Computed values

At the WC level, a 2D sheet of GeO shows a VBM depth below vacuum of 5.55 eV.

At the HSE06@PBE level, a 2D sheet of Bi3SbS3Te3 (remark: doubtful) shows a VBM depth below vacuum of 6.00 eV.